Simulation summary

crystal; symmetry; method; softest optical mode frequency at q = 0 (negative if unstable) [1/cm]; average ε_∞; n_avg (long-wavelength limit, mean over directions)
CsCuC2; P4/mmm; SG4; 24.53; 3.657; 1.912